Calculated properties

According to hybrid DFT (HSE06), Au5Zn4Ge [P4/mmm, #123] has an energy of formation of -0.1 eV/atom.
At the r2SCAN-L level, Sn3As2Se6 [P-3, #147] shows a volume of 29 Å³/atom.
Experiment gives VN (NaCl type, Fm-3m) at ambient pressure a band gap of 0 eV (a metal, no gap). At the HSEsol level, rock-salt VN [Fm-3m, #225] (pressure: 12 GPa) shows a computed band gap of 0.0 eV.
At the PET-OMat-S (machine-learned potential) level, Ni12AlSi3 [P4/mmm, #123] (uniaxially strained by +4.5% along [001]) shows a volume of 11 Å³/atom.